First-principles data

## amorphous silicon yttrium magnesium lanthanum oxide (Si$_{0.44}$Y$_{0.34}$Mg$_{0.12}$La$_{0.1}$O$_{1.66}$)
r2SCAN results
remark: a learned potential made the glass
formation energy: -3.325 eV/atom

## amorphous Ta$_2$O$_5$, antimony substituting for tantalum, site-averaged
HSE06 results
remark: this method missed its lab check; a learned potential made the glass
vertical level above valence band (charge -2 to -1): 1.17 eV
vertical level below conduction band (charge -2 to -1): 3.71 eV

## amorphous In2O3-SnO2-ZnO-GeO2 (molar ratio 34.2:38.9:16.1:10.7)
r2SCAN+rVV10 results
remark: a learned potential made the glass
Cahill-Pohl minimum thermal conductivity at 300 K: 0.92 W/(m K)
Cahill-Pohl minimum thermal conductivity at high temperature: 1.0 W/(m K)
longitudinal speed of sound: 5.09 km/s
transverse speed of sound: 2.54 km/s

## amorphous Hf69Sc16Ti15 oxide
r2SCAN+rVV10 results
remark: a learned potential made the glass; this method failed its lab check; its conductivities tend to be low
Allen-Feldman thermal conductivity (600 K): 1.04 W/(m K)

## amorphous zirconium titanium lanthanum oxide (Zr$_{0.5}$Ti$_{0.39}$La$_{0.11}$O$_{1.945}$)
r2SCAN+rVV10 results
remark: a learned potential made the glass
Cahill-Pohl minimum thermal conductivity at 300 K: 1.1 W/(m K)
Cahill-Pohl minimum thermal conductivity at high temperature: 1.2 W/(m K)
longitudinal speed of sound: 5.90 km/s
transverse speed of sound: 3.08 km/s

## amorphous Ga$_2$O$_3$, iodine substituting for oxygen, site-averaged
HSE06 results
remark: this method missed its lab check; a learned potential made the glass; only 2 of 6 sites gave a value
vertical level above valence band (charge 0 to +1): 2.01 eV
vertical level below conduction band (charge 0 to +1): 1.77 eV

## amorphous tantalum lutetium hafnium oxide (Ta$_{0.47}$Lu$_{0.27}$Hf$_{0.26}$O$_{2.1}$)
r2SCAN+rVV10 results
remark: a learned potential made the glass
harmonic heat capacity (100 K): 0.122 J/(g K)
harmonic heat capacity (150 K): 0.177 J/(g K)
harmonic heat capacity (200 K): 0.219 J/(g K)
harmonic heat capacity (250 K): 0.251 J/(g K)
harmonic heat capacity (300 K): 0.275 J/(g K)
harmonic heat capacity (400 K): 0.306 J/(g K)

## amorphous Te-As-Ge-Si (5 at.% As, 5 at.% Ge and 5 at.% Si, balance Te)
HSE06 results
remark: a learned potential made the glass
calculated gap without tail states: 1.288 eV

## amorphous Se-Ga (29 at.% Ga, balance Se)
r2SCAN with HSE06's shift results
remark: a learned potential made the glass
refractive index at 1550 nm: 2.630

## amorphous Al$_{31.6}$Si$_{11.1}$O$_{32.7}$N$_{24.6}$
r2SCAN+rVV10 results
remark: a learned potential made the glass
density: 3.03 g/cm³

## amorphous Si48H28C18N6 at 1.951 g/cm³
r2SCAN+rVV10 results
remark: a learned potential made the glass
Young's modulus: 76.951 GPa
mean bond length: 2.085 Å
formation energy: 0.051 eV/atom
pressure: -2.319 GPa

## amorphous Ti-Bi-O (cation ratio Ti:Bi = 91:9)
r2SCAN+rVV10 results
remark: a learned potential made the glass; this method failed its lab check; its conductivities tend to be low
Allen-Feldman thermal conductivity (100 K): 0.470 W/(m K)
Allen-Feldman thermal conductivity (150 K): 0.705 W/(m K)
Allen-Feldman thermal conductivity (200 K): 0.879 W/(m K)
Allen-Feldman thermal conductivity (250 K): 1.00 W/(m K)
Allen-Feldman thermal conductivity (400 K): 1.20 W/(m K)
Allen-Feldman thermal conductivity (500 K): 1.26 W/(m K)